DFT results

Compound & Case & Functional & Remark & E$_B$(O 1s) − ⟨E$_B$(O 1s, defect-free film)⟩ [eV] \\
\hline
InGaZnO$_4$ (amorphous, quench rate = 3 K/ps) & O atom (neighbours Ga at 1.84 Å (which has 4 O), Zn at 1.94 Å (4 O), In at 2.14 Å (6 O); 3.08 Å from the defect) at an O vacancy (charge +2; the missing O was bonded to 1 Ga and 2 Zn; nearest metals Ga at 2.0 Å, Zn at 2.1 Å, Zn at 2.7 Å, Ga at 3.1 Å and Ga at 3.1 Å) & HSE06 ΔSCF on r2SCAN geometries & not checked against measurements; a learned potential made the glass; the structure isn't a minimum in HSE06; includes a lasting rearrangement of the glass; without the cell's charged background, about 0.2 eV higher per unit of positive charge & -0.27 \\